DFT results

freestanding (11-20)-oriented α-Al2O3 (corundum structure, R-3c) film 6 cation layers thick, indexed with a = 4.8 Å, b = 4.8 Å, c = 13.0 Å, coverage of 5 H2O per 36 Å² on each surface | LDA on r2SCAN+rVV10 geometries (remark: not checked against measurements) | total energy referenced to the bulk alpha phase (corundum structure, R-3c) and isolated H2O molecules (T = 0 K) -285.6 meV per cation